indium antimonide (P3m1), neutral missing antimony atom, 36-atom host supercell | DFT (PBE) | average outward displacement of the defect's nearest neighbors: -0.059 angstrom | maximum host-atom displacement: 0.675 angstrom
Ta2O5 (Cmmm), neutral O vacancy (site 1 of 3), 28-atom cell | DFT (PBE) | average outward displacement of the defect's nearest neighbors: 0.056 angstrom | maximum host-atom displacement: 0.203 angstrom
Mo3WTe8 (P-6m2), neutral missing tellurium atom (site 1 of 4), 36-atom host supercell | rVV10 | average outward displacement of the defect's nearest neighbors: 0.478 angstrom | maximum host-atom displacement: 1.778 angstrom
NbTaC2 (R-3m), neutral missing tantalum atom, 28-atom host supercell | DFT (PBEsol) | average outward displacement of the defect's nearest neighbors: 0.046 angstrom | maximum host-atom displacement: 0.109 angstrom
NbTaK2O6 (Pm), neutral missing oxygen atom (site 3 of 5), 30-atom host supercell | DFT (PBEsol) | average outward displacement of the defect's nearest neighbors: 0.278 angstrom | maximum host-atom displacement: 0.282 angstrom
1T-titanium diselenide, neutral missing selenium atom, 27-atom host supercell | PBE+D3(BJ) | average outward displacement of the defect's nearest neighbors: 0.283 angstrom | maximum host-atom displacement: 0.285 angstrom
MoW2Ge2Si4 (Imm2), neutral missing tungsten atom, 27-atom host supercell | DFT (PBE) | average outward displacement of the defect's nearest neighbors: -0.024 angstrom | maximum host-atom displacement: 0.122 angstrom
BiSbS3 (C2), neutral missing sulfur atom (next to 1 Bi and 1 Sb), 30-atom host supercell | DFT (PBEsol) | average outward displacement of the defect's nearest neighbors: -0.801 angstrom | maximum host-atom displacement: 1.529 angstrom
CoCuSi4 (R-3m), neutral Cu vacancy, 24-atom cell | DFT (PBE) | average outward displacement of the defect's nearest neighbors: -0.106 angstrom | maximum host-atom displacement: 0.268 angstrom
YScAlN3 (P1), neutral Y vacancy (site 2 of 2), 24-atom cell | DFT (r2SCAN) | average outward displacement of the defect's nearest neighbors: 0.069 angstrom | maximum host-atom displacement: 0.177 angstrom
Pb2Mg3As2O2 (I4/mmm), neutral Mg vacancy (4-fold site), 36-atom cell | DFT (PBEsol) | average outward displacement of the defect's nearest neighbors: 0.125 angstrom | maximum host-atom displacement: 0.590 angstrom
Zn5S3SeTe (Cm), neutral tellurium-on-sulfur antisite defect (site 2 of 3), 30-atom host supercell | DFT (PBE) | average outward displacement of the defect's nearest neighbors: 0.210 angstrom | maximum host-atom displacement: 0.216 angstrom
ZnMg5S6 (Cmmm), neutral missing sulfur atom (site 2 of 4), 24-atom host supercell | DFT (PBEsol) | average outward displacement of the defect's nearest neighbors: -0.068 angstrom | maximum host-atom displacement: 1.097 angstrom
AlSb2BiTe5 (P3m1), neutral tellurium-on-bismuth antisite defect, 36-atom host supercell | rev-vdW-DF2 | average outward displacement of the defect's nearest neighbors: 0.058 angstrom | maximum host-atom displacement: 0.251 angstrom
chalcopyrite copper gallium telluride, neutral tellurium-on-copper antisite defect, 32-atom host supercell | DFT (PBE) | average outward displacement of the defect's nearest neighbors: 0.333 angstrom | maximum host-atom displacement: 1.294 angstrom
Sn3GeO8 (Immm), neutral missing oxygen atom (site 1 of 3), 24-atom host supercell | DFT (PBE) | average outward displacement of the defect's nearest neighbors: -0.015 angstrom | maximum host-atom displacement: 0.192 angstrom